Computed values

Formula; Space group; Functional; Result
LiWO3; C2/m; r2SCAN+U; "effective mass of holes in a direction inclined at 7° to [101] 1.5 mₑ; hole effective mass along the b axis 1.9 mₑ; effective mass of holes in a direction inclined at 3° to [10−1] 8.3 mₑ"
Ca4N5Tc; I4; DFT-r2SCAN; "in-plane electron effective mass m*_ab 2.1 mₑ; electron effective mass along c 6.6 mₑ"
Ba2FeInO5; Imma; DFT-r2SCAN; average spin moment per Fe atom including induced moments 4.72 Bohr magnetons
AlCa3N3; Cmce; DFT-HSE06; computed band gap 3.31 eV
Ca3S8SnSr3; R-3m; r2SCAN+rVV10; "K/G 1.57; v_l 5.46 km/s; shear sound velocity 3.21 km/s; average acoustic velocity 3.55 km/s; θ_D 357 K; κ_min 0.75 W/(m K)"
BaMgS3Zn; Cmcm; DFT-HSE06; "computed smallest direct band-gap energy E_g,dir 3.40 eV; computed band gap including spin-orbit coupling 3.15 eV"
AuNiO4Rb2; Cm; DFT-HSE06; computed band gap 2.68 eV
La4Ni3Rh; Pmm2; DFT-r2SCAN; "absorption cross section per unit volume of a small sphere in water from 400 to 700 nm 15 μm²/μm³; absorption cross section per unit volume of a small sphere in water from 700 to 1350 nm 5.0 μm²/μm³"
Ag2Pd6Pt; C2/m; DFT-r2SCAN; magnetic moment per atom 0.20 μB/atom
SSc5Sn3; P6_3/mcm; DFT-r2SCAN; ρλ along the worst axis 45.8 ×10⁻¹⁶ Ω m²
ClCuTe2; P2_1/c; r2SCAN+rVV10; "elastic constant C44 13.0 GPa; elastic constant C55 9.3 GPa; elastic constant C66 25.1 GPa; elastic constant C15 2.1 GPa; elastic constant C25 -0.8 GPa; elastic constant C35 -1.2 GPa"
Mn6Si6Y; P6/mmm; DFT-r2SCAN; "largest sphere-integrated spin magnetic moment 2.25 Bohr magnetons; energy change from the most favourable altermagnetic order to the most favourable competing order -184 meV per magnetic atom"
C2H3O3PPb; R-3; r2SCAN+rVV10; elastic constant C15 -0.6 GPa
C10H14N4O2; Cc; r2SCAN+rVV10; "N 2p orbital occupancy per atom 3.3; nitrogen 2p band centre (filled states only, valence band top at zero) -4.96 eV"
As2Ca2Sr; P-3m1; r2SCAN+rVV10; K_0 41 GPa
F12Hg3Rb5; P-62m; DFT-r2SCAN; charge-current spin polarization P_j -100 %